Computed values

Zr substituting for Hf at the (011) twin boundary in monoclinic HfO2, solute on the Hf sublattice 2.3 Å from the boundary plane, charge state 0, coverage one atom per 1.13 nm² by r2SCAN (remark: not checked against measurements) => segregation energy from substitutional solution in the HfO2 bulk (negative when the solute is bound) -0.09 eV